Simulation summary

compound	space group	case	method	remark	result
amorphous InGaZnO4	-	Ga atom (with a share of the trapped electrons; neighbours O at 1.83, 1.89 and 1.91 Å; nearest metal In at 2.66 Å; 1.68 Å from the defect) at an O vacancy (charge 0; the missing O was bonded to 1 In, 1 Ga and 1 Zn; nearest metals In at 1.6 Å, Ga at 1.7 Å, Zn at 2.2 Å, Zn at 3.0 Å and Ga at 3.6 Å)	LAK ΔSCF on r²SCAN geometries	not checked against measurements; a learned potential made the glass	Ga 2p chemical shift in binding energy, referenced to the average of all Ga sites in the defect-free film 0.02 eV
beta-Ga2O3	C2/m	N on O's site next to interstitial Ga, charge +2, on the Ga site with 4 O at 1.84 to 1.87 Å and the O site with 3 Ga at 1.84 to 1.94 Å, atom: Ga with 1 N at 1.81 Å, 3 O at 1.85 to 1.90 Å and 1 Ga at 2.53 Å, part of the defect	HSE06 ΔSCF on r²SCAN geometries	such values missed their lab check, which had only other elements	Ga 2p BE shift referenced to the mean over Ga sites in the pristine host 0.93 eV